DFT results

According to r²SCAN+rVV10, polar orthorhombic (Pca21) HfO2 with Si on 6.25% of the cation sites (clamped to the polar phase's (001) plane at -1% biaxial strain, in its own lowest orientation, one quasi-random Hf30Si2O64 cell) has a mean qB(Si) of 3.30 e, a mean qB(Hf) of 2.73 e and a mean qB(O) of -1.38 e.